Simulation summary

1. ScNi₃P₂ in C2/m, monoclinic: r2SCAN Bader volume averaged over Sc sites 10.3 Å^3, Bader volume averaged over Ni sites 11.1 Å^3, Bader volume averaged over P sites 15.6 Å^3